B1 rubidium hydride was studied in r2SCAN and r2SCAN+rVV10, where its static dielectric constant equals 7.
tetragonal Be₂O₇SiY₂ in P4̄2₁m was studied in r²SCAN, where its static dielectric constant equals 11.